monoclinic K2NaNpO4 (P2/m) by r2SCAN shifted to the HSE06 gap → direct absorption edge (α = 1 μm⁻¹) 3.47 eV, calculated optical absorption onset relative to Eg 0.16 eV, direct absorption edge (α = 10 μm⁻¹) 3.49 eV, 589 nm absorption coefficient due to k-conserving transitions 0.00 per μm, η_max of an ideal 0.5 μm thick solar cell (direct transitions only) 1.3 %
monoclinic C4H8N2OS (P21/c) by r2SCAN+rVV10 shifted to the HSE06 gap → direct absorption edge (α = 1 μm⁻¹) 4.33 eV, calculated optical absorption onset relative to Eg 0.24 eV, direct absorption edge (α = 10 μm⁻¹) 4.54 eV, 589 nm absorption coefficient due to k-conserving transitions 0.00 per μm, η_max of an ideal 0.5 μm thick solar cell (direct transitions only) 0.0 %
rhombohedral Pb2LaSbO6 (R-3) by r2SCAN shifted to the HSE06 gap → direct absorption edge (α = 1 μm⁻¹) 4.00 eV, calculated optical absorption onset relative to Eg 0.00 eV, direct absorption edge (α = 10 μm⁻¹) 4.40 eV, 589 nm absorption coefficient due to k-conserving transitions 0.00 per μm, η_max of an ideal 0.5 μm thick solar cell (direct transitions only) 0.0 %
rhombohedral WMoF6 (R-3) by r2SCAN+U shifted to the HSE06 gap → direct absorption edge (α = 1 μm⁻¹) 3.38 eV, calculated optical absorption onset relative to Eg 0.18 eV, direct absorption edge (α = 10 μm⁻¹) 3.60 eV, 589 nm absorption coefficient due to k-conserving transitions 0.00 per μm, η_max of an ideal 0.5 μm thick solar cell (direct transitions only) 1.7 %
hexagonal Ba5V3O12F (P63/m) by r2SCAN shifted to the HSE06 gap → direct absorption edge (α = 1 μm⁻¹) 5.71 eV, calculated optical absorption onset relative to Eg 0.02 eV, direct absorption edge (α = 10 μm⁻¹) 5.79 eV, 589 nm absorption coefficient due to k-conserving transitions 0.00 per μm, η_max of an ideal 0.5 μm thick solar cell (direct transitions only) 0.0 %
monoclinic KAlP2S7 (C2) by r2SCAN shifted to the HSE06 gap → direct absorption edge (α = 1 μm⁻¹) 3.78 eV, calculated optical absorption onset relative to Eg 0.10 eV, direct absorption edge (α = 10 μm⁻¹) 4.01 eV, 589 nm absorption coefficient due to k-conserving transitions 0.00 per μm, η_max of an ideal 0.5 μm thick solar cell (direct transitions only) 0.4 %
monoclinic K3Ba2PaS6 (C2/m) by r2SCAN+rVV10 shifted to the HSE06 gap → direct absorption edge (α = 1 μm⁻¹) 3.63 eV, calculated optical absorption onset relative to Eg 0.29 eV, direct absorption edge (α = 10 μm⁻¹) 3.68 eV, 589 nm absorption coefficient due to k-conserving transitions 0.00 per μm, η_max of an ideal 0.5 μm thick solar cell (direct transitions only) 1.0 %
monoclinic RbCdAuS2 (P2/c) by r2SCAN+rVV10 shifted to the HSE06 gap → direct absorption edge (α = 1 μm⁻¹) 3.65 eV, calculated optical absorption onset relative to Eg 0.68 eV, direct absorption edge (α = 10 μm⁻¹) 3.98 eV, 589 nm absorption coefficient due to k-conserving transitions 0.00 per μm, η_max of an ideal 0.5 μm thick solar cell (direct transitions only) 0.7 %
monoclinic TeSO4 (C2/c) by r2SCAN+rVV10 shifted to the HSE06 gap → direct absorption edge (α = 1 μm⁻¹) 3.91 eV, calculated optical absorption onset relative to Eg 0.22 eV, direct absorption edge (α = 10 μm⁻¹) 4.39 eV, 589 nm absorption coefficient due to k-conserving transitions 0.00 per μm, η_max of an ideal 0.5 μm thick solar cell (direct transitions only) 0.1 %
monoclinic (NH4)3P3O6N3H3·H2O (P21) by r2SCAN+rVV10 shifted to the HSE06 gap → direct absorption edge (α = 1 μm⁻¹) 7.84 eV, calculated optical absorption onset relative to Eg 1.38 eV, direct absorption edge (α = 10 μm⁻¹) 8.45 eV, 589 nm absorption coefficient due to k-conserving transitions 0.00 per μm, η_max of an ideal 0.5 μm thick solar cell (direct transitions only) 0.0 %
rhombohedral KTl2TbBr6 (R3) by r2SCAN+rVV10 shifted to the HSE06 gap (remark: 4f levels left out) → direct absorption edge (α = 1 μm⁻¹) 4.94 eV, calculated optical absorption onset relative to Eg 0.05 eV, direct absorption edge (α = 10 μm⁻¹) 5.03 eV, 589 nm absorption coefficient due to k-conserving transitions 0.00 per μm, η_max of an ideal 0.5 μm thick solar cell (direct transitions only) 0.0 %
NaLiGaBr3 (P21/m) by r2SCAN+rVV10 shifted to the HSE06 gap → direct absorption edge (α = 1 μm⁻¹) 4.10 eV, calculated optical absorption onset relative to Eg 0.12 eV, direct absorption edge (α = 10 μm⁻¹) 4.69 eV, 589 nm absorption coefficient due to k-conserving transitions 0.00 per μm, η_max of an ideal 0.5 μm thick solar cell (direct transitions only) 0.0 %